First-principles data

1. FePt$_2$Ni (space group I$\bar{4}$m2): EAM (force field) single-crystal elastic constant C44 85.70 GPa, polycrystalline Poisson's ratio ν (Hill average) 0.387, polycrystalline longitudinal elastic wave velocity v$_l$ 4.177 km/s, transverse acoustic velocity v$_T$ in polycrystalline form 1.795 km/s, Debye temperature from elastic constants 258.7 K
2. Fe2Co (space group P-3m1): MEAM (force field) single-crystal elastic constant C44 64.60 GPa, polycrystalline Poisson's ratio ν (Hill average) 0.328, polycrystalline longitudinal elastic wave velocity v$_l$ 6.054 km/s, transverse acoustic velocity v$_T$ in polycrystalline form 3.064 km/s, Debye temperature from elastic constants 452.1 K
3. Zr$_2$Rh$_2$Au (space group P4/mbm): PET-OMAD-S (machine-learned potential) single-crystal elastic constant C44 59.36 GPa, polycrystalline Poisson's ratio ν (Hill average) 0.357, polycrystalline longitudinal elastic wave velocity v$_l$ 4.604 km/s, transverse acoustic velocity v$_T$ in polycrystalline form 2.170 km/s, Debye temperature from elastic constants 280.3 K
4. Sc$_2$NbB$_6$ (space group P6/mmm): PET-MAD-S 1.6 (machine-learned potential) single-crystal elastic constant C44 203.3 GPa, polycrystalline Poisson's ratio ν (Hill average) 0.112, polycrystalline longitudinal elastic wave velocity v$_l$ 9.591 km/s, transverse acoustic velocity v$_T$ in polycrystalline form 6.341 km/s, Debye temperature from elastic constants 969.9 K
5. HfRuPtSi$_2$ (space group I$\bar{4}$m2): PET-OMat-S (machine-learned potential) single-crystal elastic constant C44 68.30 GPa, polycrystalline Poisson's ratio ν (Hill average) 0.314, polycrystalline longitudinal elastic wave velocity v$_l$ 5.238 km/s, transverse acoustic velocity v$_T$ in polycrystalline form 2.727 km/s, Debye temperature from elastic constants 363.1 K
6. Co$_2$AlSi (space group P4/mmm): PET-OMat-S (machine-learned potential) single-crystal elastic constant C44 114.4 GPa, polycrystalline Poisson's ratio ν (Hill average) 0.319, polycrystalline longitudinal elastic wave velocity v$_l$ 6.780 km/s, transverse acoustic velocity v$_T$ in polycrystalline form 3.495 km/s, Debye temperature from elastic constants 520.8 K
7. Fe$_2$PtPdNi$_2$ (space group P4/mmm): EAM (force field) (remark: doubtful: it relaxed to a cell whose proportions differ from the given one's by over 8%) single-crystal elastic constant C44 102.6 GPa, polycrystalline Poisson's ratio ν (Hill average) 0.387, polycrystalline longitudinal elastic wave velocity v$_l$ 4.328 km/s, transverse acoustic velocity v$_T$ in polycrystalline form 1.860 km/s, Debye temperature from elastic constants 271.9 K
8. Ti$_3$PdNi$_2$ (space group P4/mmm): PET-OMat-S (machine-learned potential) single-crystal elastic constant C44 55.76 GPa, polycrystalline Poisson's ratio ν (Hill average) 0.424, polycrystalline longitudinal elastic wave velocity v$_l$ 4.885 km/s, transverse acoustic velocity v$_T$ in polycrystalline form 1.776 km/s, Debye temperature from elastic constants 247.6 K
9. MnIn (space group P4/mmm): r²SCAN (remark: doubtful) single-crystal elastic constant C44 36.32 GPa, polycrystalline Poisson's ratio ν (Hill average) 0.209, polycrystalline longitudinal elastic wave velocity v$_l$ 3.558 km/s, transverse acoustic velocity v$_T$ in polycrystalline form 2.158 km/s, Debye temperature from elastic constants 268.1 K
10. TiCoPtAl (space group I$\bar{4}$m2): r²SCAN single-crystal elastic constant C44 95.46 GPa, polycrystalline Poisson's ratio ν (Hill average) 0.315, polycrystalline longitudinal elastic wave velocity v$_l$ 5.646 km/s, transverse acoustic velocity v$_T$ in polycrystalline form 2.936 km/s, Debye temperature from elastic constants 410.2 K
11. RbAuO (space group I4/mmm): r²SCAN single-crystal elastic constant C44 7.43 GPa, polycrystalline Poisson's ratio ν (Hill average) 0.315, polycrystalline longitudinal elastic wave velocity v$_l$ 2.639 km/s, transverse acoustic velocity v$_T$ in polycrystalline form 1.371 km/s, Debye temperature from elastic constants 158.1 K
12. Ti$_2$Co$_6$B (space group Fm$\bar{3}$m): GGA-PBEsol single-crystal elastic constant C44 120.9 GPa, highest spin magnetic moment among all atomic sites 0.150 Bohr magnetons, polycrystalline Poisson's ratio ν (Hill average) 0.282, polycrystalline longitudinal elastic wave velocity v$_l$ 6.830 km/s, transverse acoustic velocity v$_T$ in polycrystalline form 3.763 km/s, Debye temperature from elastic constants 569.8 K
13. Sc$_4$C$_2$Bi (space group R$\bar{3}$m): PET-MAD-S 1.6 (machine-learned potential) single-crystal elastic constant C44 33.78 GPa, polycrystalline Poisson's ratio ν (Hill average) 0.213
14. FeCo$_6$Pd (space group P3m1): EAM (force field) single-crystal elastic constant C44 53.28 GPa, polycrystalline Poisson's ratio ν (Hill average) 0.358, polycrystalline longitudinal elastic wave velocity v$_l$ 5.208 km/s, transverse acoustic velocity v$_T$ in polycrystalline form 2.449 km/s, Debye temperature from elastic constants 361.1 K
15. Sc$_3$Ru$_2$IrAl$_3$ (space group P$\bar{6}$2m): PET-OMat-S (machine-learned potential) single-crystal elastic constant C44 49.11 GPa, polycrystalline Poisson's ratio ν (Hill average) 0.367, polycrystalline longitudinal elastic wave velocity v$_l$ 5.185 km/s, transverse acoustic velocity v$_T$ in polycrystalline form 2.376 km/s, Debye temperature from elastic constants 308.9 K
16. YCoGa (space group P-62m): SevenNet-0 (machine-learned potential) single-crystal elastic constant C44 34.40 GPa, polycrystalline Poisson's ratio ν (Hill average) 0.396, polycrystalline longitudinal elastic wave velocity v$_l$ 4.331 km/s, transverse acoustic velocity v$_T$ in polycrystalline form 1.799 km/s, Debye temperature from elastic constants 231.7 K
17. ScCoGe (space group P$\bar{6}$2m): MACE-MPA-0 (machine-learned potential) single-crystal elastic constant C44 87.13 GPa, polycrystalline Poisson's ratio ν (Hill average) 0.297, polycrystalline longitudinal elastic wave velocity v$_l$ 5.714 km/s, transverse acoustic velocity v$_T$ in polycrystalline form 3.072 km/s, Debye temperature from elastic constants 410.8 K
18. V3Mo2 (space group R-3m): PET-MAD-S 1.6 (machine-learned potential) single-crystal elastic constant C44 76.33 GPa, polycrystalline Poisson's ratio ν (Hill average) 0.330, polycrystalline longitudinal elastic wave velocity v$_l$ 5.768 km/s, transverse acoustic velocity v$_T$ in polycrystalline form 2.907 km/s, Debye temperature from elastic constants 400.1 K
19. Cr$_2$WMoN$_4$ (space group P3m1): PET-OMAD-S (machine-learned potential) single-crystal elastic constant C44 211.5 GPa, polycrystalline Poisson's ratio ν (Hill average) 0.248
20. Mn$_4$Fe$_4$Co (space group I4/mmm): MEAM (force field) single-crystal elastic constant C44 96.49 GPa, ω$_{max}$(Γ) of the simulation cell 259.2 1/cm, polycrystalline Poisson's ratio ν (Hill average) 0.327, polycrystalline longitudinal elastic wave velocity v$_l$ 5.580 km/s, transverse acoustic velocity v$_T$ in polycrystalline form 2.827 km/s, Debye temperature from elastic constants 414.5 K
21. Mg$_9$InGa$_2$ (space group P4/mmm): PET-MAD-S 1.6 (machine-learned potential) single-crystal elastic constant C44 29.76 GPa, polycrystalline Poisson's ratio ν (Hill average) 0.243
22. Hf$_5$Fe$_4$Ga (space group P4/mmm): PET-OMat-S (machine-learned potential) single-crystal elastic constant C44 57.33 GPa, polycrystalline Poisson's ratio ν (Hill average) 0.319, polycrystalline longitudinal elastic wave velocity v$_l$ 4.296 km/s, transverse acoustic velocity v$_T$ in polycrystalline form 2.213 km/s, Debye temperature from elastic constants 292.4 K
23. La$_2$PdAl$_6$ (space group P$\bar{3}$m1): PET-OMAD-S (machine-learned potential) single-crystal elastic constant C44 46.96 GPa, polycrystalline Poisson's ratio ν (Hill average) 0.264, polycrystalline longitudinal elastic wave velocity v$_l$ 5.188 km/s, transverse acoustic velocity v$_T$ in polycrystalline form 2.936 km/s, Debye temperature from elastic constants 359.0 K
24. WSiC$_2$ (space group R3m): PET-MAD-S 1.6 (machine-learned potential) single-crystal elastic constant C44 7.98 GPa, polycrystalline Poisson's ratio ν (Hill average) 0.408
25. MgHfN2 (space group R-3m): GGA-PBEsol single-crystal elastic constant C44 106.3 GPa, polycrystalline Poisson's ratio ν (Hill average) 0.209, polycrystalline longitudinal elastic wave velocity v$_l$ 6.681 km/s, transverse acoustic velocity v$_T$ in polycrystalline form 4.051 km/s, Debye temperature from elastic constants 598.5 K
26. YTiIr$_2$Al (space group I$\bar{4}$m2): MACE-MPA-0 (machine-learned potential) single-crystal elastic constant C44 32.08 GPa, polycrystalline Poisson's ratio ν (Hill average) 0.386, polycrystalline longitudinal elastic wave velocity v$_l$ 4.322 km/s, transverse acoustic velocity v$_T$ in polycrystalline form 1.865 km/s, Debye temperature from elastic constants 236.6 K
27. SrCoSeO$_6$ (space group P312): MACE-MPA-0 (machine-learned potential) single-crystal elastic constant C44 31.88 GPa, polycrystalline Poisson's ratio ν (Hill average) 0.313, polycrystalline longitudinal elastic wave velocity v$_l$ 5.689 km/s, transverse acoustic velocity v$_T$ in polycrystalline form 2.970 km/s, Debye temperature from elastic constants 423.8 K
28. Fe$_5$Pt$_2$Pd$_2$Ni (space group P4mm): SevenNet-0 (machine-learned potential) single-crystal elastic constant C44 79.81 GPa, polycrystalline Poisson's ratio ν (Hill average) 0.342, polycrystalline longitudinal elastic wave velocity v$_l$ 4.440 km/s, transverse acoustic velocity v$_T$ in polycrystalline form 2.176 km/s, Debye temperature from elastic constants 306.7 K
29. IrCo$_{10}$Ni$_3$ (space group P3m1): SevenNet-0 (machine-learned potential) single-crystal elastic constant C44 65.69 GPa, polycrystalline Poisson's ratio ν (Hill average) 0.316
30. CaZn2GaAl (space group I-4m2): PET-OMat-S (machine-learned potential) single-crystal elastic constant C44 35.36 GPa, polycrystalline Poisson's ratio ν (Hill average) 0.304, polycrystalline longitudinal elastic wave velocity v$_l$ 4.455 km/s, transverse acoustic velocity v$_T$ in polycrystalline form 2.362 km/s, Debye temperature from elastic constants 292.4 K
31. WNb2CN2 (space group P-6m2): PET-MAD-S 1.6 (machine-learned potential) single-crystal elastic constant C44 155.8 GPa, polycrystalline Poisson's ratio ν (Hill average) 0.236, polycrystalline longitudinal elastic wave velocity v$_l$ 6.978 km/s, transverse acoustic velocity v$_T$ in polycrystalline form 4.103 km/s, Debye temperature from elastic constants 610.4 K
32. CsYCdBr6 (space group P312): PET-OMAD-S (machine-learned potential) single-crystal elastic constant C44 4.79 GPa, polycrystalline Poisson's ratio ν (Hill average) 0.347, polycrystalline longitudinal elastic wave velocity v$_l$ 2.278 km/s, transverse acoustic velocity v$_T$ in polycrystalline form 1.103 km/s, Debye temperature from elastic constants 108.5 K